Calculated properties

When a (010)-oriented surface of monoclinic cadmium mercury telluride (Cd3HgTe4) (space group Cm) (slab thickness = 6.9 Å) is calculated with DFT-LDA, the electron affinity is 3.71 eV. When a (11-20)-oriented surface of rhombohedral silver indium telluride (AgInTe2) (space group R3m) (slab thickness = 9.3 Å) is calculated with GGA-PBE, the electron affinity is 4.44 eV. When GaN (P63mc) is measured, the electron affinity is 4.1 eV. When β-GaN(110) (slab thickness = 11.1 Å) is calculated with GGA-PBE, the electron affinity is 3.98 eV. When a 2D sheet of rhombohedral Sb2Te3 (space group R-3m) (layer number N = 1) is calculated with DFT-LDA, the electron affinity is 4.48 eV. We ran GGA-PBEsol on ilmenite-type MgGeO3(11-20) (space group R-3) (slab thickness = 5.0 Å) and found that its electron affinity is 4.21 eV. When a (010)-oriented surface of monoclinic copper indium aluminum oxide (Cu2InAlO4) (space group C2/m) (slab thickness = 7.6 Å) is calculated with GGA-PBEsol, the electron affinity is 4.31 eV. When the (11-20) surface of Cd2PCl (space group R3m) (4.3 Å film) is calculated with r²SCAN+D4, the electron affinity is 3.62 eV. We ran GGA-PBE on tetragonal PVO4(100) (space group I-4) (slab thickness = 10.5 Å) and found that its electron affinity is 6.14 eV.